isomerization of the cyclic adsorbate cyclo[CCCH2CH2CCCHCH]* to ring-opened CCH2CH2CCCHCHC* on Ru(0001)
functional: rev-vdW-DF2
remark: this method missed its lab check
intrinsic activation energy of the surface step, from the adsorbed reactant: 0.52 eV

reaction Mo(CH2CHCH2)Cp(CO)2* → MoCp(CO)2* + CH2CHCH2* on Mo(111)
functional: optB88-vdW//rev-vdW-DF2
remark: the same calculation in rev-vdW-DF2 missed its lab check
intrinsic activation energy of the surface step, from the adsorbed reactant: 0.21 eV
apparent activation energy relative to the gas-phase reactant: -3.42 eV

CH3CO* → CH3C* + O* on Rh(111) at a CH3C precoverage of 6.0 nm⁻², lateral cell area: 1.01 nm²
functional: optB88-vdW//rev-vdW-DF2
remark: the same calculation in rev-vdW-DF2 missed its lab check on clean surfaces' barriers
intrinsic activation energy of the surface step, from the adsorbed reactant: 1.77 eV
Ea,rev (from separately adsorbed products): 1.66 eV
change in apparent activation energy relative to the clean surface, both measured from the gas phase: 0.62 eV

reaction Ir(MeCp)(chd)* → Ir(chd)* + (MeCp)* on Ir(111) precovered with 1.2 (MeCp) per nm², 1.61 nm² cell, chd: 1,3-cyclohexadiene
functional: r2SCAN+rVV10//rev-vdW-DF2
remark: the same calculation in rev-vdW-DF2 missed its lab check on clean surfaces' barriers; the path may rise further; only an estimate, as no saddle converged
intrinsic activation energy of the surface step, from the adsorbed reactant: 0.78 eV